Computed values

the aqueous cleavage of the Si-O bond of Si(OSiH3)3-OSiH3 (a cluster model of SiO2) by water (helped by NH3), 3 further explicit waters, etchant at 1 mol/L, associative path by PBE0-D3(BJ)/SMD//B3LYP-D4 (remark: this method missed its lab check) → Gibbs energy of the reactant complex relative to the separated reactants (25 °C) 35.7 kJ/mol, Gibbs energy of the first transition state relative to the separated reactants (Si-O forms and H transfer, 25 °C) 71.7 kJ/mol, Gibbs energy of the intermediate relative to the separated reactants (adduct, 25 °C) 34.0 kJ/mol, Gibbs energy of the second transition state relative to the separated reactants (Si-O breaks, 25 °C) 67.6 kJ/mol, Gibbs energy of the product complex relative to the separated reactants (25 °C) 9.5 kJ/mol
wet chemical oxidation of the Si-Si bond of Si(SiH3)F2-SiH3 (Si cluster model) with aqueous H2O2, 4 further explicit waters, etchant at 1 mol/L, multistep oxidation by ωB97M-V/C-PCM//B3LYP-D4 (remark: this method missed its lab check) → Gibbs energy of the reactant complex relative to the separated reactants (25 °C) 27.7 kJ/mol, Gibbs energy of the first transition state relative to the separated reactants (Si-O forms and H transfer, 25 °C) 43.2 kJ/mol, Gibbs energy of the intermediate relative to the separated reactants (adduct, 25 °C) 41.1 kJ/mol, Gibbs energy of the second transition state relative to the separated reactants (Si-O forms, Si-Si breaks, O-O breaks and H transfer, 25 °C) 66.4 kJ/mol, Gibbs energy of the product complex relative to the separated reactants (25 °C) -523.0 kJ/mol
silicon nitride wet-etch step in which water, aided by NH3, cleaves the Si-N bond of the model cluster Si(NH2)(OH)2-NH2 in aqueous solution, 3 further explicit waters, etchant at 1 mol/L, associative path by ωB97M-V/C-PCM//B3LYP-D4 (remark: this method missed its lab check) → Gibbs energy of the reactant complex relative to the separated reactants (25 °C) 27.5 kJ/mol, Gibbs energy of the first transition state relative to the separated reactants (Si-O forms and H transfer, 25 °C) 57.8 kJ/mol, Gibbs energy of the first intermediate relative to the separated reactants (adduct, 25 °C) 30.4 kJ/mol, Gibbs energy of the second intermediate relative to the separated reactants (adduct, 25 °C) 6.1 kJ/mol, Gibbs energy of the third transition state relative to the separated reactants (Si-N breaks, 25 °C) 12.0 kJ/mol, Gibbs energy of the product complex relative to the separated reactants (25 °C) -38.6 kJ/mol
SiH(GeH3)(OH)-H + OH⁻ (aqueous Si-H cleavage, SiGe cluster model), 3 further explicit waters, etchant at 1 mol/L, associative path by ωB97M-V/C-PCM//B3LYP-D4 (remark: this method missed its lab check) → Gibbs energy of the reactant complex relative to the separated reactants (25 °C) -17.5 kJ/mol, Gibbs energy of the first transition state relative to the separated reactants (Si-O forms, 25 °C) 34.3 kJ/mol, Gibbs energy of the first intermediate relative to the separated reactants (adduct, 25 °C) -4.0 kJ/mol, Gibbs energy of the second transition state relative to the separated reactants (Si-H breaks, 25 °C) 34.5 kJ/mol, Gibbs energy of the second intermediate relative to the separated reactants (with the bond broken and a new group on the center, 25 °C) 12.1 kJ/mol, Gibbs energy of the third transition state relative to the separated reactants (H transfer, 25 °C) 16.6 kJ/mol
Si-Br bond cleavage in Si(SiH3)3-Br (cluster model of halogen-etched Si) by aqueous HF2⁻, 2 further explicit waters, etchant at 1 mol/L, associative path by ωB97M-V/C-PCM//B3LYP-D4 (remark: this method missed its lab check) → Gibbs energy of the reactant complex relative to the separated reactants (25 °C) 18.5 kJ/mol, Gibbs energy of the intermediate relative to the separated reactants (adduct, 25 °C) -29.0 kJ/mol, Gibbs energy of the product complex relative to the separated reactants (25 °C) -37.2 kJ/mol
acid-hydrolytic rupture of the Si–N linkage of Si(OH)3-NHSiH3 (a molecular model of silicon nitride) by H3O⁺ in aqueous media, no further explicit waters, etchant at 1 mol/L, associative path by LC-ωPBE-D3(BJ)/SMD//B3LYP-D4 (remark: this method missed its lab check; with so few waters the separated reactants lie too high, so the etchant seems too reactive) → Gibbs energy of the reactant complex relative to the separated reactants (25 °C) -34.9 kJ/mol, Gibbs energy of the intermediate relative to the separated reactants (adduct, 25 °C) -29.2 kJ/mol, Gibbs energy of the second transition state relative to the separated reactants (Si-N breaks, 25 °C) 24.2 kJ/mol, Gibbs energy of the product complex relative to the separated reactants (25 °C) -91.3 kJ/mol
aqueous Si–Si bond cleavage in SiF3-SiH3 (a cluster model of silicon) by H2O with the assistance of NH3, 3 further explicit waters, etchant at 1 mol/L, associative path by PBE0-D3(BJ)/SMD//B3LYP-D4 (remark: this method missed its lab check) → Gibbs energy of the reactant complex relative to the separated reactants (25 °C) 31.7 kJ/mol, Gibbs energy of the first transition state relative to the separated reactants (Si-O forms and 2 H transfers, 25 °C) 31.1 kJ/mol, Gibbs energy of the first intermediate relative to the separated reactants (adduct, 25 °C) -28.7 kJ/mol, Gibbs energy of the second transition state relative to the separated reactants (Si-Si breaks, 25 °C) 44.2 kJ/mol, Gibbs energy of the second intermediate relative to the separated reactants (with the bond broken and a new group on the center, 25 °C) 27.6 kJ/mol, Gibbs energy of the third transition state relative to the separated reactants (2 H transfers, 25 °C) 26.9 kJ/mol
the aqueous oxidation of the Si-Ge bond of Si(GeH3)3-GeH3 (a cluster model of SiGe) by H2O2 with HCl, 3 further explicit waters, etchant at 1 mol/L, its parts already together, one-step oxidation by ωB97M-V/C-PCM//B3LYP-D4 (remark: this method missed its lab check) → Gibbs energy of the reactant complex relative to the separated reactants (25 °C) 55.1 kJ/mol, Gibbs energy of the product complex relative to the separated reactants (25 °C) -370.4 kJ/mol
the aqueous cleavage of the Si-C bond of Si(OH)3-CH2F (a cluster model of a low-k film, as made or after a plasma) by F⁻, 3 further explicit waters, etchant at 1 mol/L, associative path by ωB97M-V/SMD//B3LYP-D4 (remark: this method missed its lab check) → Gibbs energy of the reactant complex relative to the separated reactants (25 °C) 10.2 kJ/mol, Gibbs energy of the first transition state relative to the separated reactants (Si-F forms, 25 °C) 28.9 kJ/mol, Gibbs energy of the intermediate relative to the separated reactants (adduct, 25 °C) 21.1 kJ/mol, Gibbs energy of the second transition state relative to the separated reactants (Si-C breaks and H transfer, 25 °C) 126.8 kJ/mol, Gibbs energy of the product complex relative to the separated reactants (25 °C) -78.4 kJ/mol
aqueous oxidation of the Si-Si bond of SiH3-SiH3 (a cluster model of silicon) by H2O2 with HCl, 3 further explicit waters, etchant at 1 mol/L, its parts already together, multistep oxidation by DLPNO-CCSD(T)/CBS//B3LYP-D4 plus ωB97M-V/SMD solvation (remark: this method missed its lab check) → Gibbs energy of the reactant complex relative to the separated reactants (25 °C) 35.0 kJ/mol, Gibbs energy of the intermediate relative to the separated reactants (adduct, 25 °C) 141.8 kJ/mol, Gibbs energy of the product complex relative to the separated reactants (25 °C) -486.5 kJ/mol
SiH3-SiH3 as a silicon cluster model, Si-Si bond oxidized by H2O2(aq), 1 further explicit water, etchant at 1 mol/L, one-step oxidation by DLPNO-CCSD(T)/CBS//B3LYP-D4 plus ωB97M-V/SMD solvation (remark: this method missed its lab check) → Gibbs energy of the reactant complex relative to the separated reactants (25 °C) 28.5 kJ/mol, Gibbs energy of the transition state relative to the separated reactants (2 Si-O bonds form, Si-Si breaks and O-O breaks, 25 °C) 145.1 kJ/mol, Gibbs energy of the product complex relative to the separated reactants (25 °C) -488.6 kJ/mol
the aqueous oxidation of the Si-Ge bond of Si(OH)F2-GeH3 (a cluster model of SiGe) by peracetic acid, 3 further explicit waters, etchant at 1 mol/L, multistep oxidation by LC-ωPBE-D3(BJ)/SMD//B3LYP-D4 (remark: this method missed its lab check) → Gibbs energy of the reactant complex relative to the separated reactants (25 °C) 19.7 kJ/mol, Gibbs energy of the first transition state relative to the separated reactants (Si-O forms and H transfer, 25 °C) 49.9 kJ/mol, Gibbs energy of the intermediate relative to the separated reactants (adduct, 25 °C) 34.4 kJ/mol, Gibbs energy of the second transition state relative to the separated reactants (Ge-O forms, Si-Ge breaks and O-O breaks, 25 °C) 81.9 kJ/mol, Gibbs energy of the product complex relative to the separated reactants (25 °C) -455.5 kJ/mol
aqueous-phase scission of the silicon–oxygen bond in Si(OH)2F-OSiH3 (a molecular model for SiO2) by the F⁻ ion, no further explicit waters, etchant at 1 mol/L, associative path by ωB97M-V/SMD//B3LYP-D4 (remark: this method missed its lab check; with so few waters the separated reactants lie too high, so the etchant seems too reactive) → Gibbs energy of the reactant complex relative to the separated reactants (25 °C) -49.4 kJ/mol, Gibbs energy of the first transition state relative to the separated reactants (Si-F forms, 25 °C) -31.9 kJ/mol, Gibbs energy of the intermediate relative to the separated reactants (adduct, 25 °C) -80.5 kJ/mol, Gibbs energy of the second transition state relative to the separated reactants (Si-O breaks, 25 °C) -10.1 kJ/mol, Gibbs energy of the product complex relative to the separated reactants (25 °C) -42.7 kJ/mol
aqueous cleavage of the Si-H bond of SiH-H on an edge of a ten-atom cage cut from silicon and capped with H, as on a (100) face (a cluster model of silicon) by acid hydrolysis with H3O⁺, 3 further explicit waters, etchant at 1 mol/L, direct path with no adduct by ωB97M-V/SMD//B3LYP-D4 (remark: this method missed its lab check; probably too high, as the hydronium must stay beside the bond) → Gibbs energy of the reactant complex relative to the separated reactants (25 °C) 34.4 kJ/mol, Gibbs energy of the transition state relative to the separated reactants (Si-O forms, Si-H breaks and 2 H transfers, 25 °C) 135.0 kJ/mol, Gibbs energy of the product complex relative to the separated reactants (25 °C) -8.0 kJ/mol
the aqueous cleavage of the Si-Si bond of Si(OH)2-Si on an edge of a ten-atom cage cut from silicon and capped with H, as on a (100) face (a cluster model of silicon) by acid hydrolysis with H3O⁺, 3 further explicit waters, etchant at 1 mol/L, direct path with no adduct by LC-ωPBE-D3(BJ)/SMD//B3LYP-D4 (remark: this method missed its lab check; probably too high, as the hydronium must stay beside the bond) → Gibbs energy of the reactant complex relative to the separated reactants (25 °C) 32.4 kJ/mol, Gibbs energy of the first transition state relative to the separated reactants (Si-O forms, Si-Si breaks and H transfer, 25 °C) 135.7 kJ/mol, Gibbs energy of the intermediate relative to the separated reactants (with the bond broken and a new group on the center, 25 °C) 135.4 kJ/mol, Gibbs energy of the product complex relative to the separated reactants (25 °C) -36.3 kJ/mol
hydrolytic cleavage of the germanium–oxygen bond of the GeO2 model compound Ge(OGeH3)(OH)2-OGeH3 by H3O⁺ in aqueous acid, 3 further explicit waters, etchant at 1 mol/L, associative path by ωB97M-V/C-PCM//B3LYP-D4 (remark: this method missed its lab check; probably too high, as the hydronium must stay beside the bond) → Gibbs energy of the reactant complex relative to the separated reactants (25 °C) 31.5 kJ/mol, Gibbs energy of the first transition state relative to the separated reactants (Ge-O forms and H transfer, 25 °C) 39.4 kJ/mol, Gibbs energy of the first intermediate relative to the separated reactants (adduct, 25 °C) 36.2 kJ/mol, Gibbs energy of the second intermediate relative to the separated reactants (adduct, 25 °C) 50.1 kJ/mol, Gibbs energy of the third transition state relative to the separated reactants (Ge-O breaks, 25 °C) 52.5 kJ/mol, Gibbs energy of the product complex relative to the separated reactants (25 °C) 36.7 kJ/mol